DFT results

Calculations on ordered W$_{1.5}$Mo$_{1.5}$Pt [P4mm, no. 99] with r2SCAN+rVV10 yield a near-Fermi-level density of states (DOS, window half-width ≈ 0.4 eV) of 0.755 states/eV per atom.
Calculations on a neutral H interstitial in Ga5AlN3P3 [Cm] (36-atom cell) with PBEsol yield a near-Fermi-level density of states (DOS, window half-width ≈ 0.4 eV) of 0.087 states/eV per atom.
With MS-PBEl, we obtain for Sn substituting for Se in 1T-TiSe2 [P-3m1] (1 in 18) a near-Fermi-level density of states (DOS, window half-width ≈ 0.4 eV) of 0.471 states/eV per atom.
Calculations on the neutral C self-interstitial ($\mathrm{C_{i}}$) in CN$_{2}$Zr$_{3}$ [P$\bar{6}$m2, no. 187] (36-atom cell) with LDA yield a near-Fermi-level density of states (DOS, window half-width ≈ 0.4 eV) of 0.277 states/eV per atom.
With PBEsol, we obtain for AgAl [P2$_{1}$/m, no. 11] a near-Fermi-level density of states (DOS, window half-width ≈ 0.4 eV) of 0.231 states/eV per atom.
Calculations on Mo at the vanadium position ($\mathrm{Mo_{V}}$) in D022 Pd$_{3}$V (20% Mo) with r2SCAN yield a near-Fermi-level density of states (DOS, window half-width ≈ 0.4 eV) of 0.827 states/eV per atom, a spin polarisation in the vicinity of the Fermi level of 32.98 %, a net spin magnetization integrated over the cell of 5.574 μB and a maximum spin magnetic moment on a single atom of 1.599 μB.
With r2SCAN, we obtain for Ni$_{4}$Zn [R$\bar{3}$m, no. 166] a near-Fermi-level density of states (DOS, window half-width ≈ 0.4 eV) of 1.002 states/eV per atom, a spin polarisation in the vicinity of the Fermi level of -63.98 % and a maximum spin magnetic moment on a single atom of 0.797 μB.
With r2SCAN+SOC, we obtain for Si at the C position ($\mathrm{Si_{C}}$) in C$_{2}$GeHf$_{4}$P [P$\bar{6}$m2, no. 187] (1 in 8) a near-Fermi-level density of states (DOS, window half-width ≈ 0.4 eV) of 0.314 states/eV per atom.